HSE06 on r2SCAN geometries run on indium zinc oxide (amorphous, 5 In per 1 Zn), In atom (bonded to 6 O; 3.92 Å from the defect) at an O vacancy (charge 0; the missing O was bonded to 2 In and 2 Zn; nearest metals In at 1.6 Å, Zn at 1.9 Å, In at 2.2 Å, Zn at 2.7 Å and In at 3.8 Å) (remark: such values missed their lab check, which had only other elements; a learned potential made the glass; it may ionize in a larger cell; the sign means little, as η is near 1) finished: nuclear quadrupole interaction constant C_Q(¹¹⁵In) = -115 MHz
LAK on r2SCAN geometries run on amorphous In-Ga-Zn oxide (In:Ga:Zn = 4:2:3), In atom (bonded to 5 O; to 6 O without the defect; 2.67 Å from the defect) at an O vacancy (charge +2; the missing O was bonded to 2 In, 1 Ga and 1 Zn; nearest metals In at 2.1 Å, Zn at 2.3 Å, Ga at 2.5 Å, In at 2.7 Å and In at 3.4 Å) (remark: such values missed their lab check, which had only other elements; a learned potential made the glass) finished: nuclear quadrupole interaction constant C_Q(¹¹⁵In) = 302 MHz
HSE06 on r2SCAN geometries run on amorphous oxide with a metal composition of In:Ga:Zn = 2:3:1, In atom (bonded to 5 O; to 6 O without the defect; 2.31 Å from the defect) at an O vacancy (charge +2; the missing O was bonded to 2 In, 1 Ga and 1 Zn; nearest metals In at 2.1 Å, Ga at 2.2 Å, In at 2.3 Å, Zn at 2.6 Å and In at 3.2 Å) (remark: such values missed their lab check, which had only other elements; a learned potential made the glass) finished: nuclear quadrupole interaction constant C_Q(¹¹⁵In) = -155 MHz
LAK on r2SCAN geometries run on amorphous oxide with a metal composition of In:Ga:Zn = 3:2:1, In atom (bonded to 4 O; to 5 O without the defect; 3.27 Å from the defect) at an O vacancy holding two H (charge +2; as one H on metal and a hydroxyl; the missing O was bonded to 2 In and 1 Ga; nearest metals In at 2.0 Å, In at 2.1 Å, Ga at 2.8 Å, Ga at 3.0 Å and Ga at 3.4 Å) (remark: such values missed their lab check, which had only other elements; a learned potential made the glass) finished: nuclear quadrupole interaction constant C_Q(¹¹⁵In) = -293 MHz
HSE06 on r2SCAN geometries run on indium gallium oxide (amorphous, 1 In per 1 Ga), In atom (with a share of the trapped electrons; neighbours O at 2.08, 2.16, 2.18 and 2.40 Å; nearest metal Ga at 2.95 Å; 1.98 Å from the defect) at an O vacancy (charge 0; the missing O was bonded to 2 In and 1 Ga; nearest metals Ga at 1.6 Å, In at 2.0 Å, In at 2.3 Å, In at 3.6 Å and In at 3.7 Å) (remark: such values missed their lab check, which had only other elements; a learned potential made the glass) finished: nuclear quadrupole interaction constant C_Q(¹¹⁵In) = -224 MHz, electric-field-gradient (EFG) asymmetry η = 0.84
HSE06 on r2SCAN geometries run on amorphous In-Ga oxide (In:Ga = 3:1), In atom (bonded to 5 O; 3.79 Å from the defect) at interstitial H (charge +1; as a hydroxyl; nearest metals Ga at 2.4 Å, In at 2.6 Å, In at 2.7 Å, In at 2.9 Å and In at 3.1 Å) (remark: such values missed their lab check, which had only other elements; a learned potential made the glass) finished: nuclear quadrupole interaction constant C_Q(¹¹⁵In) = -128 MHz
DFT (r2SCAN) run on amorphous In-Ga-Zn oxide (In:Ga:Zn = 4:1:1), In atom (neighbours O at 2.07, 2.11, 2.22, 2.22, 2.26 and 2.30 Å; nearest metal Ga at 3.06 Å; 2.69 Å from the defect) at interstitial H (charge +1; as a hydroxyl; nearest metals In at 2.4 Å, In at 2.6 Å, In at 2.7 Å, Ga at 2.8 Å and Ga at 2.8 Å) (remark: such values missed their lab check, which had only other elements; a learned potential made the glass; includes a lasting rearrangement of the glass) finished: nuclear quadrupole interaction constant C_Q(¹¹⁵In) = 141 MHz, electric-field-gradient (EFG) asymmetry η = 0.80
LAK on r2SCAN geometries run on indium gallium oxide (amorphous, 2 In per 1 Ga), In atom (neighbours O at 2.10, 2.11, 2.17, 2.27 and 2.35 Å; H at 1.89 Å; nearest metal Ga at 3.16 Å; 1.89 Å from the defect) at an O vacancy holding one H (charge +1; as H on metal; the missing O was bonded to 3 In and 1 Ga; nearest metals In at 2.2 Å, In at 2.2 Å, In at 2.2 Å, Ga at 2.3 Å and Ga at 4.0 Å) (remark: such values missed their lab check, which had only other elements; a learned potential made the glass; the sign means little, as η is near 1) finished: nuclear quadrupole interaction constant C_Q(¹¹⁵In) = -174 MHz, electric-field-gradient (EFG) asymmetry η = 0.88
LAK on r2SCAN geometries run on indium gallium oxide (amorphous, 1 In per 2 Ga), In atom (with a share of the trapped electrons; neighbours O at 2.11, 2.23, 2.27 and 2.30 Å; nearest metal In at 2.82 Å; 4.13 Å from the defect) at interstitial H (charge -1; as a hydroxyl; nearest metals Ga at 2.5 Å, Ga at 2.6 Å, In at 2.7 Å, In at 3.2 Å and Ga at 3.2 Å) (remark: such values missed their lab check, which had only other elements; a learned potential made the glass; metals trap two of the electrons, and in HSE06 such forms are almost never as stable as charge +1) finished: nuclear quadrupole interaction constant C_Q(¹¹⁵In) = -350 MHz, electric-field-gradient (EFG) asymmetry η = 0.51
LAK on r2SCAN geometries run on amorphous oxide with a metal composition of In:Ga:Zn = 2:1:3, In atom (bonded to 6 O; 3.96 Å from the defect) at an O vacancy holding one H (charge +1; as H on metal; the missing O was bonded to 1 Ga and 3 Zn; nearest metals Zn at 1.8 Å, Zn at 2.0 Å, Zn at 2.3 Å, Ga at 2.9 Å and Zn at 3.4 Å) (remark: such values missed their lab check, which had only other elements; a learned potential made the glass) finished: nuclear quadrupole interaction constant C_Q(¹¹⁵In) = 174 MHz
DFT (r2SCAN) run on indium zinc oxide (amorphous, 2 In per 1 Zn), In atom (bonded to 5 O; 2.99 Å from the defect) at interstitial H (charge +1; as a hydroxyl; nearest metals Zn at 2.3 Å, In at 2.6 Å, In at 2.7 Å, In at 2.8 Å and In at 3.0 Å) (remark: such values missed their lab check, which had only other elements; a learned potential made the glass) finished: nuclear quadrupole interaction constant C_Q(¹¹⁵In) = -156 MHz, electric-field-gradient (EFG) asymmetry η = 0.79
HSE06 on r2SCAN geometries run on amorphous In-Ga-Zn oxide (In:Ga:Zn = 5:1:6), In atom (bonded to 5 O; 3.73 Å from the defect) at an O vacancy holding one H (charge +1; as H on metal; the missing O was bonded to 2 In and 2 Zn; nearest metals Zn at 2.0 Å, In at 2.1 Å, In at 2.1 Å, Ga at 3.7 Å and Ga at 3.7 Å) (remark: such values missed their lab check, which had only other elements; a learned potential made the glass; includes a lasting rearrangement of the glass) finished: nuclear quadrupole interaction constant C_Q(¹¹⁵In) = -71 MHz
HSE06 on r2SCAN geometries run on In₂O₃ with an amorphous structure, In atom (bonded to 7 O; 3.68 Å from the defect) at interstitial H (charge -1; as a hydroxyl; nearest metals In at 2.6 Å, In at 2.7 Å, In at 2.7 Å, In at 2.7 Å and In at 2.9 Å) (remark: such values missed their lab check, which had only other elements; a learned potential made the glass; it may ionize in a larger cell; metals trap two of the electrons, and in HSE06 such forms are almost never as stable as charge +1) finished: nuclear quadrupole interaction constant C_Q(¹¹⁵In) = 154 MHz
HSE06 on r2SCAN geometries run on amorphous oxide with a metal composition of In:Ga:Zn = 3:1:1, In atom (bonded to 4 O and 1 H; to 5 O without the defect; 1.88 Å from the defect) at interstitial H (charge -1; as H on metal; nearest metals Ga at 1.8 Å, In at 1.9 Å, Zn at 3.0 Å, In at 3.4 Å and In at 3.4 Å) (remark: such values missed their lab check, which had only other elements; a learned potential made the glass; usually not the lowest form at this charge; the sign means little, as η is near 1) finished: nuclear quadrupole interaction constant C_Q(¹¹⁵In) = -222 MHz
DFT (r2SCAN) run on amorphous oxide with a metal composition of In:Ga:Zn = 1:1:2, In atom (bonded to 6 O at 2.11 to 2.39 Å), defect-free, melt-quenched sample 7 (remark: such values missed their lab check, which had only other elements; a learned potential made the glass) finished: nuclear quadrupole interaction constant C_Q(¹¹⁵In) = -131 MHz, electric-field-gradient (EFG) asymmetry η = 0.78
DFT (r2SCAN) run on InGaZnO₄ with an amorphous structure, In atom (bonded to 6 O; 3.77 Å from the defect) at an O vacancy with one H 4.0 Å away (charge -1; as H on metal; the missing O was bonded to 1 In, 1 Ga and 1 Zn; the metals nearest to the vacant site are Ga at 1.4 Å, In at 1.7 Å, Zn at 2.2 Å, Zn at 3.3 Å and In at 3.5 Å) (remark: such values missed their lab check, which had only other elements; a learned potential made the glass; metals trap two of the electrons, and in HSE06 such forms are almost never as stable as charge +1) finished: nuclear quadrupole interaction constant C_Q(¹¹⁵In) = -260 MHz, electric-field-gradient (EFG) asymmetry η = 0.79
DFT (r2SCAN) run on amorphous In-Ga oxide (In:Ga = 1:5), In atom (bonded to 4 O; to 5 O without the defect; 2.97 Å from the defect) at interstitial H (charge +1; as a hydroxyl; nearest metals Ga at 2.4 Å, Ga at 2.5 Å, Ga at 2.9 Å, In at 3.0 Å and Ga at 3.1 Å) (remark: such values missed their lab check, which had only other elements; a learned potential made the glass; includes a lasting rearrangement of the glass) finished: nuclear quadrupole interaction constant C_Q(¹¹⁵In) = 351 MHz, electric-field-gradient (EFG) asymmetry η = 0.35
LAK on r2SCAN geometries run on amorphous oxide with a metal composition of In:Ga:Zn = 10:1:1, In atom (bonded to 5 O; to 6 O without the defect; 2.38 Å from the defect) at an O vacancy with one H 2.5 Å away (charge -1; as H on metal; the missing O was bonded to 3 In and 1 Ga; the metals nearest to the vacant site are Ga at 1.6 Å, In at 2.1 Å, In at 2.2 Å, In at 2.4 Å and In at 3.6 Å) (remark: such values missed their lab check, which had only other elements; a learned potential made the glass; the structure isn't a minimum in HSE06; metals trap two of the electrons, and in HSE06 such forms are almost never as stable as charge +1; the sign means little, as η is near 1) finished: nuclear quadrupole interaction constant C_Q(¹¹⁵In) = 241 MHz
DFT (r2SCAN) run on amorphous In-Ga-Zn oxide (In:Ga:Zn = 5:1:3), In atom (bonded to 4 O; to 5 O without the defect; 2.56 Å from the defect) at an O vacancy (charge +2; the missing O was bonded to 2 In and 2 Zn; nearest metals In at 2.1 Å, Zn at 2.2 Å, In at 2.6 Å, Zn at 2.8 Å and In at 3.4 Å) (remark: such values missed their lab check, which had only other elements; a learned potential made the glass) finished: nuclear quadrupole interaction constant C_Q(¹¹⁵In) = 273 MHz, electric-field-gradient (EFG) asymmetry η = 0.62
HSE06 on r2SCAN geometries run on indium zinc oxide (amorphous, 1 In per 1 Zn), In atom (bonded to 6 O; 2.33 Å from the defect) at an O vacancy (charge +2; the missing O was bonded to 4 In; nearest metals In at 2.2 Å, In at 2.3 Å, In at 2.4 Å, In at 2.8 Å and Zn at 3.2 Å) (remark: such values missed their lab check, which had only other elements; a learned potential made the glass) finished: nuclear quadrupole interaction constant C_Q(¹¹⁵In) = -222 MHz
DFT (r2SCAN) run on amorphous oxide with a metal composition of In:Ga:Zn = 2:1:1, In atom (bonded to 7 O; 2.95 Å from the defect) at interstitial H (charge -1; as a hydroxyl; nearest metals Ga at 2.2 Å, Zn at 2.3 Å, In at 2.4 Å, In at 3.0 Å and In at 3.0 Å) (remark: such values missed their lab check, which had only other elements; a learned potential made the glass; it may ionize in a larger cell; metals trap two of the electrons, and in HSE06 such forms are almost never as stable as charge +1) finished: nuclear quadrupole interaction constant C_Q(¹¹⁵In) = -320 MHz, electric-field-gradient (EFG) asymmetry η = 0.70